Simulation summary

bare C54-TiSi2(001), reaction Ru(cymene)(chd) → C16H21Ru* + H* (by C-H scission; Ru(cymene)(chd) = (1,3-cyclohexadiene)(p-cymene)ruthenium), 1.57 nm² cell; rev-vdW-DF2//r²SCAN+rVV10 (remark: r2SCAN+rVV10 missed its lab check on barriers; a higher saddle may lie on the way; the slab has a lower form); transition-state energy (relative to the separated reactants): -2.50 eV
beta-Si<sub>3</sub>N<sub>4</sub>, C<sub>i</sub>, total magnetic moment 1 μB for q = -1 and 0 μB for q = -2, metastable configuration at q = -2; HISS + one-dimensional multiphonon theory with HSE06 coupling (remark: one vibration describes it poorly; from an extrapolated curve; other routes probably dominate; depends on where the coupling is taken; such values missed their lab check badly, and real capture can be far faster); direct multiphonon capture cross-section at 300 K (hole capture at charge -2): 3.3e-24 cm²
clean (100) surface of MgO, intact adsorbed TiCl4, surface coverage 0.71 nm⁻²; r²SCAN on r²SCAN+rVV10 geometries (remark: a bond of the surface opens); shift of the vacuum level by the adsorbate (relative to the adsorbate-free surface): 0.98 eV
ordered Hf<sub>0.5</sub>Zr<sub>0.5</sub>O<sub>2</sub> (space group Pc), F<sub>O</sub>-H<sub>i</sub> pair, polar orthorhombic phase, Hf and Zr in alternate (001) planes, charge +1, spin 1/2, on the O site with 1 Hf and 2 Zr at a mean 2.11 Å, about C1 symmetry, nucleus: F with 2 Zr at 2.20 to 2.30 Å, 1 Hf at 2.25 Å and 1 O at 2.46 Å, part of the defect, 2.2 Å from the atom with the most spin; PBEsol on HSE06 geometries (remark: this charge is never the stable one; in a test radical the isotropic part was over 25% off the all-electron value); isotropic ¹⁹F hyperfine coupling a: -0.85 MHz; axial ¹⁹F hyperfine coupling b (A∥ = a + 2b): 6.19 MHz
tetragonal SrTiO<sub>3</sub>, Cu<sub>Ti</sub>, charge -2, spin 1/2, about C1 symmetry, nucleus: O with 1 Ti at 1.86 Å, 1 Cu at 1.98 Å and 4 Sr at 2.69 to 2.78 Å, 1.98 Å from the atom with the most spin, mean of 2 alike; r²SCAN on HSE06 geometries (remark: some of the distortion may be the host's own; in a test radical the isotropic part was over 25% off the all-electron value); isotropic ¹⁷O hyperfine coupling a: -55.1 MHz; axial ¹⁷O hyperfine coupling b (A∥ = a + 2b): -13.4 MHz
non-crystalline In-Ga oxide of metal composition In:Ga = 1:5, Ga atom (bonded to 4 O; 3.66 Å from the defect) at an O vacancy holding one H (charge +1; as H on metal; the missing O was bonded to 3 Ga; nearest metals Ga at 1.8 Å, Ga at 2.2 Å, Ga at 2.3 Å, Ga at 2.8 Å and Ga at 3.4 Å); r²SCAN (remark: not checked against measurements; a learned potential made the glass; without the cell's charged background, about 0.2 eV higher per unit of positive charge; with the core hole its sign may differ); initial-state Ga 1s binding-energy shift (relative to its element's mean in the defect-free film): -0.08 eV; initial-state Ga 1s binding-energy shift (relative to the same atom without the defect): 0.13 eV
amorphous In-Ga-Zn oxide (In:Ga:Zn = 4:2:3), O atom (bonded to 3 In; 2.83 Å from the defect) at an O vacancy (charge 0; the missing O was bonded to 4 In; nearest metals In at 2.2 Å, In at 2.2 Å, In at 2.4 Å, In at 2.4 Å and In at 3.1 Å); r²SCAN (remark: not checked against measurements; a learned potential made the glass; with the core hole its sign may differ); initial-state O 1s binding-energy shift (relative to its element's mean in the defect-free film): 0.07 eV; initial-state O 1s binding-energy shift (relative to the same atom without the defect): 0.41 eV
monoclinic HfO2 (space group P21/c), interstitial Au, charge +2, spin 1/2, about Ci symmetry, nucleus: Au with 4 O at 2.09 to 2.10 Å and 2 Hf at 2.61 Å, part of the defect and with the most spin; PBEsol on HSE06 geometries (remark: this charge is never the stable one); net spin on the atom (in its Voronoi cell): 0.416 electrons
wurtzite Zn0.67Mg0.33O with uncompensated vacancies on 6.25% of the O sites, stress-free, one quasi-random Zn32Mg16O45 cell; GGA-PBEsol (remark: not checked against measurements); longitudinal sound speed along c at open circuit: 6.25 km/s
near-interface oxygen vacancy in a-HfO<sub>2</sub>/a-InGaZn<sub>4</sub>O<sub>7</sub>, 0.1 Å into the amorphous InGaZn4O7 from interface 2, total charge +2, reaction: H in the O vacancy + H on a nearby anion → the vacancy + H2; r²SCAN (remark: one path at one site in one model; only H's modes are counted, with one too many at the saddle; not checked against measurements); zero-point correction to the forward barrier (with hydrogen): -0.086 eV; zero-point correction to the forward barrier (with deuterium): -0.061 eV; zero-point correction to the reverse barrier (with hydrogen): -0.031 eV; zero-point correction to the reverse barrier (with deuterium): -0.022 eV; zero-point correction to the reaction energy (with hydrogen): -0.055 eV; zero-point correction to the reaction energy (with deuterium): -0.039 eV
NiSi(111), Ni/Si-terminated: cyclo[C(CH<sub>2</sub>CH<sub>3</sub>)(SiI<sub>2</sub>)CHCHCHCH]* → cyclo[C(CH<sub>2</sub>CH<sub>3</sub>)(SiI)CHCHCHCH]* + I*; r²SCAN+rVV10//rev-vdW-DF2 (remark: the same calculation in rev-vdW-DF2 missed its lab check); activation barrier from the adsorbed reactant: 0.15 eV
gas-phase GeF(NH<sub>2</sub>) fragmenting into Ge(NH<sub>2</sub>) and atomic fluorine; r²SCAN-D4//ωB97X-D3(BJ) (remark: not checked against measurements); bond dissociation energy at 0 K: 5.49 eV
the reaction Al(C2H5)3F* → Al(C2H5)2F* + C2H5* on Al-terminated γ-TiAl(110); rev-vdW-DF2 (remark: this method missed its lab check); activation barrier from the adsorbed reactant: 0.66 eV
amorphous SiO2 with 4.1 OH per nm², reaction O-H* + Ru(tmm)(CO)3 → O-Ru(CO)3(tmm·H)* (Ru(tmm)(CO)3 = tricarbonyl(trimethylenemethane)ruthenium) at a full inhibitor layer of tris(dimethylamino)(methyl)silane (bound by SiMe(NMe2)3 + H* → SiC5H15N2* + C2H7N; 1.4 per nm²), 1.45 nm² cell, gas at 10 Pa; transition-state theory on optB88-vdW//r²SCAN+rVV10 (remark: not checked against measurements; from a constrained structure, not a true saddle; one patch of a glass that a learned potential made; the product can fall back, so it assumes a further step that takes 1 s; the slab has a lower form; with estimated vibrations); log10 of the net rate per site in s⁻¹, ignoring competing reactions (150 °C): -10.1; log10 of the net rate per site in s⁻¹, ignoring competing reactions (250 °C): -10.9; log10 of the net rate per site in s⁻¹, ignoring competing reactions (350 °C): -11.4
reaction Ir(EtCp)(cod)* → Ir(cod)* + (EtCp)* on Al/Ir-terminated IrAl(110), cod: 1,5-cyclooctadiene; RPBE//rev-vdW-DF2 (remark: the saddle is mainly another motion than the bond's breaking); energy of the transition state relative to the gas-phase reactant: 1.95 eV
Si, Au<sub>Si</sub>-H<sub>i</sub> pair, charge -1, spin 1/2, about C1 symmetry, nucleus: Si with 3 Si at 2.32 to 2.34 Å, 1 H at 2.40 Å and 1 Au at 2.41 Å, 4.08 Å from the atom with the most spin; HSE; net spin on the atom (in its Voronoi cell): 0.001 electrons; net s spin on the atom (in its PAW sphere): -0.003 electrons; net p spin on the atom (in its PAW sphere): -0.004 electrons; net d spin on the atom (in its PAW sphere): 0.004 electrons
Si(001)-2x1:Cl, reaction SiCl2(g) + Cl* → SiCl3* (insertion in a surface bond) at a surface Ge atom next to Si, 2.36 nm² surface cell; transition-state theory on HSE06-D3(BJ)//r²SCAN+rVV10 (remark: not checked against measurements); log10 of the rate constant of crossing the barrier in s⁻¹ (from the adsorbed state, 800 °C): 10.7; log10 of the rate constant of crossing the barrier in s⁻¹ (from the adsorbed state, 1000 °C): 10.9
SiO<sub>2</sub>/Si<sub>3</sub>N<sub>4</sub> (model 2), Si atom (bonded to 3 N at 1.69 to 1.73 Å and 1 O at 1.81 Å; 0.0 Å from the defect's centre; 2.0 Å into the amorphous Si3N4 from the interface) at a Si dangling bond (backed by three N) (charge +1; 2.0 Å into the amorphous Si3N4 from the interface) in a stack; HSE (remark: one small model of the interface); intrinsic-atomic-orbital (IAO) charge of Si (ground state): 1.56 e
amorphous In-Ga-Zn oxide (In:Ga:Zn = 1:3:6), O atom (neighbours Ga at 1.83 Å (which has 4 O), Ga at 1.85 Å (4 O), Ga at 2.05 Å (6 O)), defect-free, quenched sample 3; r²SCAN (remark: not checked against measurements; a learned potential made the glass); initial-state O 1s binding-energy shift (relative to its element's mean in the defect-free film): 0.24 eV
Al<sub>0.75</sub>Sc<sub>0.25</sub>N (wurtzite), Y content 16.7% of cation sites, (0001) film, biaxial strain ε = +2%, one Al<sub>28</sub>Sc<sub>12</sub>Y<sub>8</sub>N<sub>48</sub> quasirandom cell, no domain walls; r²SCAN+rVV10; clamped-ion piezoelectric constant e33: -0.36 C/m²; internal-strain part of the piezoelectric constant e33: 3.44 C/m²; clamped-ion elastic constant C33: 324 GPa
a-Al<sub>2</sub>O<sub>3</sub> (7.2 OH/nm²), reaction O-H* + MoO2Cl2 → O-MoO2Cl* + HCl at a full inhibitor layer of hexafluoroacetylacetone (enol) (bound by Hhfac + OH* → C5HO2F6* + H2O; 2.7 per nm²), less one molecule per cell,, 1.11 nm² supercell; r²SCAN+rVV10 (remark: not checked against measurements; one patch of a glass that a learned potential made; the slab has a lower form); transition-state energy (relative to the separated reactants): -0.17 eV; activation barrier (from the adsorbed state): 0.64 eV; reaction energy (from the separated reactants to the adsorbed products): -0.37 eV; reaction energy (from the separated reactants to the separated products): -0.19 eV
amorphous Zn2SiO4, reaction Zn-O + H2O → Zn-OH + H-O of one molecule with one Zn-O bond, at one 1.9 Å bond picked as typical, with the attacked Zn bonded to 4 O, and the leaving O to 1 Si and 2 Zn at angles of 113° and 119° to the bond; PBE0-D3(BJ) on r²SCAN+rVV10 geometries (remark: the same calculation in r2SCAN+rVV10 missed its lab check on reaction energies; a learned potential made the glass; other bonds change too; the search is unsure in glasses with a metal; the attacked bond doesn't fully break; includes a lasting rearrangement of the glass); reaction energy (from the free gas and the empty glass, negative if favourable): 0.80 eV
isolated Fe⁰–Cd⁰ atom pair, lowest-energy spin-unrestricted solution found; scalar-relativistic r²SCAN; expectation value of S² (0.3 Å apart): 0.00; expectation value of S² (0.35 Å apart): 0.00; expectation value of S² (0.4 Å apart): 0.00; expectation value of S² (0.45 Å apart): 0.05; expectation value of S² (0.5 Å apart): 0.72; expectation value of S² (0.6 Å apart): 0.00
gaseous ZnBrI, name: bromoiodozinc; ωB97M-V without VV10//ωB97X-D3(BJ) (remark: not checked against measurements); mean static electronic polarizability: 12.2 Å³